DFT results

Formula, Symmetry, System, Method, Remark, Mean distance to the nearest neighbour [Å], Distance between the film's outermost nuclei [Å], Shortest distance between two atoms [Å]
hexagonal Pd2Si, -, "(10-10) face, 5.6 Å film", DFT-LDA, -, 2.372, 4.095, 2.360
trigonal Zn3SSe2, "P3m1, trigonal", "(11-20) face, 6.0 Å film", GGA-PBE, -, 2.369, 4.382, 2.281
trigonal MgCd2ZnS4 (magnesium cadmium zinc sulfide), "P3m1, trigonal", "(11-20) face, 6.0 Å film", GGA-PBEsol, -, 2.379, 4.458, 2.244
monoclinic Fe2GaAs (iron gallium arsenide), "P21, monoclinic", "(100) face, 13.6 Å film", DFT-LDA, doubtful, 2.304, 13.17, 2.253